Simulation summary

crystal  symmetry  case  method  remark  result
interstitial Bi solute atom in hydrogenated amorphous silicon carbonitride SiCN:H (39% H)  -  most stable site in each amorphous cell, cell-averaged  r2SCAN  not checked against measurements; the glass is a bond-switching model  E(+1/+2) - E_VBM 0.16 eV; E(0/+1) - E_VBM 1.00 eV; E(-1/0) - E_VBM 2.30 eV
zinc blende carborundum  -  V_{Si} center, energetically preferred configuration in each charge state  HSE06  the same atoms are lower as another defect; the spin is unsure; not checked against measurements  E(0/+1) - E_VBM 0.09 eV; pressure dependence of the (+1/0) level above EV, d(ET − EV)/dP 1 meV/GPa; d[EC − ε(+1/0)]/dP -4 meV/GPa
N_Te point defect in suspended monolayer 2H-WTe2  -  -  dielectric-dependent range-separated hybrid r²SCAN  a charge is only barely stable; such values missed their lab check  E(0/+1) - E_VBM 0.08 eV; E_CBM - E(0/+1) 1.82 eV; ε(+1/0) − E_vac -5.12 eV
ordered Hf0.5Zr0.5O2  Pc  Sr_{Hf} center, alloy with ordered site occupancies, energetically preferred defect structure taken separately for each charge  r2SCAN  not checked against measurements  E(-2/0) - E_VBM 0.36 eV; pressure dependence of the (0/-2) level above EV, d(ET − EV)/dP 1 meV/GPa; d[EC − ε(0/-2)]/dP 12 meV/GPa
zinc blende ZnTe  -  Co_{i} center  DD-RSH-CAM  a lower state may be missing; spin-orbit coupling matters here, and is left out; less sure for a partly filled d or f shell; this method missed its lab check  E(+1/+2) - E_VBM 0.31 eV; E_CBM - E(+1/+2) 2.50 eV
free-standing 1T-HfSe2 monolayer with Cr at the Hf site  -  -  dielectric-dependent range-separated hybrid r²SCAN  a shallow level, mostly set by the cell's size; depends on the cell's size; such values missed their lab check  E(-1/0) - E_VBM 0.54 eV; E_CBM - E(-1/0) 1.51 eV; ε(0/-1) − E_vac -5.95 eV
rhombohedral aluminum trifluoride  -  Si_{F} center  G0W0@r²SCAN + r²SCAN relaxation energies  an unsure finite-size correction; the host's gap may be too narrow; not converged with the cell's size; not checked against measurements  E(+2/+3) - E_VBM 6.56 eV; E(+1/+2) - E_VBM 6.71 eV; E(-3/-2) - E_VBM 12.30 eV
N_S + V_S (same atomic plane) in a free-standing 2H-MoS2 ML  -  -  rev-vdW-DF2  such values missed their lab check  E(0/+1) - E_VBM -0.11 eV; E_CBM - E(0/+1) 1.83 eV; ε(+1/0) − E_vac -6.27 eV; E(-1/0) - E_VBM 0.78 eV; E_CBM - E(-1/0) 0.95 eV; ε(0/-1) − E_vac -5.38 eV
ordered Sc0.125Al0.875N  Cm  Cr_{i} center, ordered alloy  r²SCAN with HSE06 band edges  a lower state may be missing; less sure for a partly filled d or f shell; the host's gap may be too narrow  E(0/+1) - E_VBM 4.20 eV; E_CBM - E(0/+1) 1.15 eV
Mn_Mo–V_Te complex in free-standing monolayer 2H-MoTe2  -  -  HSE06  such values missed their lab check  E(0/+1) - E_VBM 0.15 eV; E_CBM - E(0/+1) 1.42 eV; ε(+1/0) − E_vac -5.06 eV; E(-1/0) - E_VBM 0.77 eV; E_CBM - E(-1/0) 0.80 eV; ε(0/-1) − E_vac -4.45 eV
In_Sn point defect in suspended monolayer SnO  -  -  rev-vdW-DF2  an unsure charge correction; such values missed their lab check  E(-2/-1) - E_VBM 3.95 eV; E_CBM - E(-2/-1) -0.90 eV; ε(-1/-2) − E_vac -1.63 eV
Au_ad on the Se-terminated surface of free-standing monolayer WSSe (Janus 2H)  -  -  rev-vdW-DF2  its spin or shape changed in this method; such values missed their lab check  E(0/+1) - E_VBM -0.12 eV; E_CBM - E(0/+1) 1.86 eV; ε(+1/0) − E_vac -5.76 eV; E(-1/0) - E_VBM 1.16 eV; E_CBM - E(-1/0) 0.58 eV; ε(0/-1) − E_vac -4.48 eV
interstitial oxygen in amorphous indium gallium zinc oxide (In:Ga:Zn = 5:1:3)  -  at a site where it rests at charge 0 as a peroxide ion, with O bonded to In at 2.17 Å, In at 2.21 Å, and O bonded to Zn at 2.00 Å, Zn at 2.07 Å, Zn at 2.19 Å  r2SCAN  a learned potential made the glass; not checked against measurements, and a related check on crystals missed; one site in one model  E(-2/0) - E_VBM 0.29 eV
monoclinic zirconium oxide  -  Co_{Zr} center  G0W0@r²SCAN + r²SCAN relaxation energies  less sure for a partly filled d or f shell; a charge may not be stable; the carriers may be the host's own; the host's gap may be too narrow; not converged with the cell's size; not checked against measurements  E(+2/+3) - E_VBM 0.25 eV
diamond cubic elemental silicon  Fd-3m  (O_{i} + C_{i}) complex, total magnetic moment 1 μB for q = +1 and 0 μB for q = 0  r2SCAN  this method missed its lab check  E(0/+1) - E_VBM 0.18 eV; E_CBM - E(0/+1) 0.60 eV
anatase titania  -  Cl_{i} center  DD-RSH-CAM  a lower state may be missing; this method missed its lab check  E(+1/+3) - E_VBM 2.53 eV; E_CBM - E(+1/+3) 2.13 eV
rhombohedral YOF  R-3m  P on F's site  r²SCAN with HSE06 band edges  the host's gap may be too narrow  E(0/+2) - E_VBM 3.43 eV; E_CBM - E(0/+2) 3.21 eV
periclase (magnesia)  -  S_{O} center  HSE06  a charge may not be stable; the host's gap may be too narrow  E(+1/+3) - E_VBM 0.00 eV; E_CBM - E(+1/+3) 6.53 eV
monoclinic gallia  -  (H_{i} + N_{O}) complex, energetically preferred configuration in each charge state  r2SCAN  the pair may not be bound; not checked against measurements  E(0/+2) - E_VBM 0.25 eV; pressure dependence of the (+2/0) level above EV, d(ET − EV)/dP -9 meV/GPa; d[EC − ε(+2/0)]/dP 54 meV/GPa
anosovite-type tritantalum pentanitride  -  Ni_{i} center  r²SCAN with HSE06 band edges  a lower state may be missing; less sure for a partly filled d or f shell  E(+2/+3) - E_VBM 0.43 eV; E_CBM - E(+2/+3) 1.84 eV; E(+1/+2) - E_VBM 1.02 eV; E_CBM - E(+1/+2) 1.25 eV; E(0/+1) - E_VBM 1.74 eV; E_CBM - E(0/+1) 0.53 eV
wurtzite aluminium nitride  -  C_{N} center, energetically preferred configuration in each charge state  DD-r²SCAN  not checked against measurements  E(-1/0) - E_VBM 2.25 eV; pressure dependence of the (0/-1) level above EV, d(ET − EV)/dP 4 meV/GPa; d[EC − ε(0/-1)]/dP 40 meV/GPa
tausonite (strontium titanium oxide)  -  Co_{Ti} center  HSE06  less sure for a partly filled d or f shell; the host's gap is unsure; this method missed its lab check  E(-2/-1) - E_VBM 1.61 eV; E_CBM - E(-2/-1) 1.72 eV
In4AsP3  P-43m  C on P's site, an ordered alloy  r²SCAN+rVV10 with HSE06 band edges + a hydrogenic model with r²SCAN's band mass  this method missed its lab check  E(-1/0) - E_VBM 0.04 eV; E_CBM - E(-1/0) 1.11 eV
interstitial palladium within the layer of free-standing single-layer 2H-WSe2  -  -  r²SCAN+rVV10 with spin–orbit coupling  the same atoms are lower as another defect; such values missed their lab check  E(-1/0) - E_VBM 1.05 eV; E_CBM - E(-1/0) 0.36 eV; ε(0/-1) − E_vac -4.03 eV; E(-2/-1) - E_VBM 1.38 eV; E_CBM - E(-2/-1) 0.03 eV; ε(-1/-2) − E_vac -3.71 eV